DFT results

formula  symmetry  case  method  remark  result
4H-SiC  -  Si vacancy (VSi), on the hexagonal site of Si, net spin 2 μB at charge 0 and 3 μB at charge -1, in a metastable form at charge 0  HISS  may be a broken-symmetry spin state; such values missed their lab check  spectral width of the emission at T = 0 K (e⁻ capture, initial q = 0) 0.33 eV; free-to-bound emission linewidth at 0 K (hole capture in charge state -1) 0.33 eV
monoclinic ZrO₂  P2₁/c  Rh substitutional on Zr (RhZr), net spin 1 μB at charge 0 and 0 μB at charge -1  DFT (r2SCAN)  such values missed their lab check  spectral width of the emission at T = 0 K (e⁻ capture, initial q = 0) 0.52 eV
beta-Si₃N₄  -  Ir interstitial defect (Irᵢ), net spin 1 μB at charge -2 and 0 μB at charge -3, in a metastable form at charge -3  DFT (r2SCAN)  one charge is never the lowest (negative U); such values missed their lab check  free-to-bound emission linewidth at 0 K (hole capture in charge state -3) 0.54 eV
Ge  -  substitutional Ir (IrGe), net spin 0 μB at charge +1 and 1 μB at charge 0  DFT (r2SCAN)  such values missed their lab check  spectral width of the emission at T = 0 K (e⁻ capture, initial q = +1) 0.05 eV; free-to-bound emission linewidth at 0 K (hole capture in charge state 0) 0.05 eV
zinc-blende SiGe  -  Mn substitutional on Si (MnSi), an ordered alloy, net spin 3 μB at charge 0 and 4 μB at charge -1  DD-r2SCAN  may be a broken-symmetry spin state; such values missed their lab check  spectral width of the emission at T = 0 K (e⁻ capture, initial q = 0) 0.08 eV; free-to-bound emission linewidth at 0 K (hole capture in charge state -1) 0.06 eV
baddeleyite-type HfO₂  -  In substitutional on Hf neighboring an O vacancy (InHf–VO), on the O site with 3 Hf neighbours at a mean 2.08 Å, net spin 0 μB at charge -1 and 1 μB at charge -2  DFT (r2SCAN)  one charge would lose its carrier to a band; the host also self-traps holes; such values missed their lab check  free-to-bound emission linewidth at 0 K (hole capture in charge state -2) 0.48 eV
GaN  -  W interstitial defect (Wᵢ), net spin 1 μB at charge +1 and 0 μB at charge 0  HISS  the same atoms are lower as another defect; such values missed their lab check  free-to-bound emission linewidth at 0 K (hole capture in charge state 0) 0.36 eV
α-quartz SiO₂  P3₂21  Fe substitutional on Si (FeSi), net spin 3 μB at charge +1 and 4 μB at charge 0  HISS  such values missed their lab check  spectral width of the emission at T = 0 K (e⁻ capture, initial q = +1) 0.66 eV
alpha-Al2O3  R-3c  Sb on Al's site, net spin 1 μB at charge +1 and 0 μB at charge 0  DFT (r2SCAN)  one charge is never the lowest (negative U); such values missed their lab check  spectral width of the emission at T = 0 K (e⁻ capture, initial q = +1) 0.74 eV; free-to-bound emission linewidth at 0 K (hole capture in charge state 0) 0.67 eV
InGaZnO4  P2/m  N on O's site, with its cations ordered, on the O site with 3 In + 1 Zn neighbours at a mean 2.12 Å, net spin 0 μB at charge +5 and 1 μB at charge +4  DD-r2SCAN  it has rearranged away from the named sites; an unsure charge correction; such values missed their lab check  spectral width of the emission at T = 0 K (e⁻ capture, initial q = +5) 0.58 eV
AlN  -  Si substitutional on N (SiN), net spin 2 μB at charge +1 and 1 μB at charge 0  hybrid DFT (HSE06)  such values missed their lab check  free-to-bound emission linewidth at 0 K (hole capture in charge state 0) 0.47 eV
zinc-blende GaAs  F-43m  Re on Ga's site, net spin 1 μB at charge +1 and 0 μB at charge 0  DD-r2SCAN  such values missed their lab check  spectral width of the emission at T = 0 K (e⁻ capture, initial q = +1) 0.10 eV; free-to-bound emission linewidth at 0 K (hole capture in charge state 0) 0.10 eV
Si  -  Ti interstitial defect (Tiᵢ), net spin 3 μB at charge +1 and 2 μB at charge 0  DD-r2SCAN  this level is far from its measurements; such values missed their lab check  spectral width of the emission at T = 0 K (e⁻ capture, initial q = +1) 0.07 eV; free-to-bound emission linewidth at 0 K (hole capture in charge state 0) 0.09 eV
HfZrO₄  Pc  Zr vacancy (VZr), net spin 1 μB at charge -3 and 0 μB at charge -4, in a metastable form at charge -4  hybrid DFT (HSE06)  one charge is never the lowest (negative U); such values missed their lab check  spectral width of the emission at T = 0 K (e⁻ capture, initial q = -3) 0.62 eV
A-type La₂O₃  -  Zn substitutional on La (ZnLa), net spin 1 μB at charge -2 and 0 μB at charge -3  DD-r2SCAN  one charge is never the lowest (negative U); the host also self-traps holes; such values missed their lab check  free-to-bound emission linewidth at 0 K (hole capture in charge state -3) 0.46 eV
bixbyite In₂O₃  -  O vacancy neighboring an O vacancy (VO–VO), net spin 1 μB at charge +3 and 0 μB at charge +2, in a metastable form at charge +3  HISS  one charge is never the lowest (negative U); the pair isn't bound at some charges; the host also self-traps holes; such values missed their lab check  free-to-bound emission linewidth at 0 K (hole capture in charge state +2) 0.41 eV